Calculated properties

r²SCAN+U gives Zn3MnO4 (space group P3m1) a B_0 of 140 GPa.

r2SCAN predicts that In3Se4 (space group Fd-3m) has a B_0 of 52 GPa.

r2SCAN predicts that SrSn3 (space group R-3m) has a B_0 of 29 GPa.

r2SCAN predicts that Sc20Zr7N26 (space group R-3m) has a B_0 of 216 GPa.

r2SCAN gives Pd2Al2O7 (space group C2/m) a B_0 of 88 GPa.

r2SCAN gives Sr4Al6WO16 (space group I-4) a B_0 of 79 GPa.

r²SCAN+rVV10 predicts that ZnAlNOF6 (space group C2/m) has a B_0 of 55 GPa.

r2SCAN predicts that YZr2N3 (space group P-3m1) has a B_0 of 230 GPa.

r2SCAN gives YAH (YAlO3) a B_0 of 188 GPa. In experiments on YAlO3 (GdFeO3-type perovskite, Pnma), the bulk modulus is 192 GPa (isothermal, from high-pressure compression).

r²SCAN+rVV10 gives 1T-RhTe2 (space group P-3m1) a B_0 of 60 GPa.

r2SCAN gives ScZrN2 (space group I41/amd) a B_0 of 241 GPa.

r2SCAN predicts that Ba3LaAlGeO8 (space group Pc) has a B_0 of 82 GPa.